{"formula": "unsupported (011) thin film of polar orthorhombic HfO2 (space group Pmn21) with a thickness of 5 metal-atom layers", "case": "indexed on a 3.4 × 5.1 × 3.8 Å cell, with 2 × (O replaced by 2 F) on each face per 43 Å² cell, faces named by its polarization as cut", "xc": "r²SCAN+rVV10", "remark": "not checked against measurements; the film left that phase as it relaxed, and what it became depends on the search", "avg. O bond length (O CN = 3, positive polar face) [Å]": 2.11, "average Bader charge on O atoms bonded to 3 cations at the positively polarized surface [e]": -1.29, "avg. O bond length (O CN = 4, positive polar face) [Å]": 2.19, "average Bader charge on O atoms bonded to 4 cations at the positively polarized surface [e]": -1.34}